Relaxed structures from a DFT study of atomic C adsorbed on Al-terminated NiAl(100)

They can include metastable forms and reference structures, such as a clean host or a free molecule. Learned potentials proposed many of the starting structures, and made any amorphous part.

A slab (Al48CNi36), relaxed in rev-vdW-DF2 with the first 48 atoms held:
85
Lattice="10.3862 0 0 -3.9947 9.5872 0 0 0 22.5" pbc="T T F"
Al 1.997 0.4 6
Al 5.992 1.198 6
Al -0.399 1.997 6
Al 3.595 2.796 6
Al 7.59 3.595 6
Al 1.198 4.394 6
Al 5.193 5.193 6
Al -1.198 5.992 6
Al 2.796 6.791 6
Al 6.791 7.59 6
Al 0.399 8.389 6
Al 4.394 9.188 6
Ni 0 0 7.44
Ni 3.995 0.799 7.44
Ni 7.989 1.598 7.44
Ni 1.598 2.397 7.44
Ni 5.593 3.196 7.44
Ni -0.799 3.995 7.44
Ni 3.196 4.794 7.44
Ni 7.19 5.593 7.44
Ni 0.799 6.392 7.44
Ni 4.794 7.19 7.44
Ni -1.598 7.989 7.44
Ni 2.397 8.788 7.44
Al 1.997 0.4 8.881
Al 5.992 1.198 8.881
Al -0.399 1.997 8.881
Al 3.595 2.796 8.881
Al 7.59 3.595 8.881
Al 1.198 4.394 8.881
Al 5.193 5.193 8.881
Al -1.198 5.992 8.881
Al 2.796 6.791 8.881
Al 6.791 7.59 8.881
Al 0.399 8.389 8.881
Al 4.394 9.188 8.881
Ni 0 0 10.321
Ni 3.995 0.799 10.321
Ni 7.989 1.598 10.321
Ni 1.598 2.397 10.321
Ni 5.593 3.196 10.321
Ni -0.799 3.995 10.321
Ni 3.196 4.794 10.321
Ni 7.19 5.593 10.321
Ni 0.799 6.392 10.321
Ni 4.794 7.19 10.321
Ni -1.598 7.989 10.321
Ni 2.397 8.788 10.321
Al 2.015 0.4 11.767
Al 6.003 1.169 11.8
Al -0.405 2.014 11.766
Al 3.619 2.756 11.751
Al 7.621 3.596 11.8
Al 1.152 4.4 11.751
Al 5.24 5.187 11.751
Al -1.23 5.991 11.8
Al 2.773 6.831 11.751
Al 6.797 7.574 11.767
Al 0.389 8.418 11.8
Al 4.377 9.187 11.767
Ni 3.196 4.794 12.965
Ni 0 0 13.178
Ni 8.043 1.562 13.245
Ni 1.596 2.394 13.186
Ni 5.637 3.166 13.237
Ni 0.753 6.422 13.236
Ni 4.795 7.193 13.186
Ni -1.651 8.025 13.246
Ni 4.017 0.851 13.381
Ni -0.76 4.035 13.38
Ni 7.151 5.552 13.381
Ni 2.375 8.737 13.38
Al 1.956 0.444 14.634
Al -0.342 1.976 14.634
Al 3.577 2.892 14.606
Al 1.293 4.415 14.605
Al 5.098 5.173 14.606
Al 2.813 6.696 14.605
Al 6.734 7.611 14.634
Al 4.436 9.143 14.634
Al 6.054 1.212 14.665
Al 7.601 3.532 14.665
Al -1.209 6.054 14.665
Al 0.338 8.375 14.666
C 3.195 4.794 15.173
